Simulation summary

Compound; Theory; Energy from the start [eV]
Si: silicon with 1 C, 1 O, 1 Si and 1 H added, structure 779ead; PBEsol; -3.47
HfO2: monoclinic HfO2 with 2 C and 1 N added, and 1 O removed, in charge state +1, structure 916b61; PBEsol; -0.99